DFT results

formula	case	theory	remark	result
low-density a-InGaZnO<sub>4</sub> (ρ = 5.24 g/cm³)	In atom (bonded to 5 O at 2.05 to 2.28 Å), defect-free, quenched sample 3	r²SCAN with semicore states	such values missed their lab check, which had only other elements; a learned potential made the glass	¹¹⁵In quadrupolar coupling constant C_Q 235 MHz
pristine (111) facet of Cu	ordered monolayer of the amine C8H19N (R-NH2 → RNH2*, R = octyl), 3.64 molecules per nm², 1 per cell	rev-vdW-DF2	this kind of calculation missed its lab check	monolayer thickness d between the uppermost atoms of the uncoated substrate and of the molecules, neglecting H 8.3 Å
solution-phase process H<sub>2</sub>O + [Al(OH)<sub>3</sub>(NH<sub>2</sub>)]⁻ → NH<sub>3</sub> + [Al(OH)<sub>4</sub>]⁻ (solvent: water)	undissociated molecules at 1 mol/L in pure water, no explicit solvent	ωB97M-V/SMD//B3LYP-D4	checked against only a few measurements	free energy of reaction ΔG<sub>r</sub> (T = 25 °C) -74.6 kJ/mol; electronic energy of reaction -66.5 kJ/mol
diamond-cubic Ge	K<sub>Ge</sub> defect	r²SCAN with HSE06 band edges	an unsure finite-size correction; a charge may not be stable; not converged with the cell's size; spin-orbit coupling matters here, and is left out; this method missed its lab check	E(-1/-2) - E<sub>VBM</sub> 0.54 eV; E<sub>CBM</sub> - E(-1/-2) 0.22 eV; E(-2/-3) - E<sub>VBM</sub> 0.74 eV; E<sub>CBM</sub> - E(-2/-3) 0.01 eV
gaseous AlFI2	-	HSE06-D3(BJ)//r²SCAN+rVV10	only r2SCAN+rVV10 has a lab check's verdict	dimerisation energy per dimer formed, with bound dimers negative -1.87 eV
near-interface Si dangling bond (back bonds: 2 Si, 1 O) in HfO<sub>2</sub> on Si(001)	0.4 Å into the Si from interface 1, the upper (001) face of Si against HfO2, total charge 0, reaction: Si• + H2 → Si-H + H	HISS + transition-state theory with a kT/h prefactor	one path at one site in one model; the released atom ends up bonded, not free; an end point may not be fully relaxed; more than one step, with one saddle converged; the same calculation in HSE06 missed its lab check	log10 of the ZPE-corrected forward rate constant in s⁻¹ at 125 °C 5.0; log10 of the ZPE-corrected forward rate constant in s⁻¹ at 400 °C 8.5
Ir(111): cyclo[CH(O)CHCHCHCHCH]* → cyclo[CCHCH(O)CHCHCH]* + H*	-	rev-vdW-DF2	not checked against measurements	reaction energy relative to isolated adsorbed species, without coadsorbate interactions 0.54 eV
Ge–H cleavage of GeH(GeH<sub>3</sub>)<sub>2</sub>-H by HF<sub>2</sub>⁻ (germanium cluster model, aqueous)	3 further explicit waters, etchant at 1 mol/L, direct path with no adduct	LC-ωPBE-D3(BJ)/SMD//B3LYP-D4	this method missed its lab check; the change with temperature is unreliable; ωB97M-V's barriers for Ge and SiGe are far above those from measured etch rates	common logarithm of the transition-state theory (TST) rate per bond per second in 1 molar etchant at 80 °C -9.4